First-principles data

According to HSE06, NaMnHO (I2<sub>1</sub>2<sub>1</sub>2<sub>1</sub>) has a computed smallest direct band-gap energy E<sub>g</sub>,dir of 3.62 eV.
At the HSE06 level, Zn<sub>2</sub>HfTiN<sub>4</sub> (Pc) shows a computed smallest direct band-gap energy E<sub>g</sub>,dir of 2.86 eV, a density of 7.53 g/cm3 and an E<sub>hull</sub> (compound itself excluded from the hull) of 33 meV per atom.
At the r2SCAN+U+rVV10 level, MnSbF8 (C2/c) shows a computed smallest direct band-gap energy E<sub>g</sub>,dir of 2.87 eV.
According to r2SCAN, TbCl2F (C2/c) (remark: 4f levels left out) has a computed smallest direct band-gap energy E<sub>g</sub>,dir of 5.47 eV.